Simulation summary

CsKPdH4 (I-4m2), (100) surface, 6.1 Å film; r2SCAN; EA: 1.1 eV
monoclinic SrPb2O2Cl2 (C2/m), 2D form, 1L nanosheet; rVV10; EA: 3.3 eV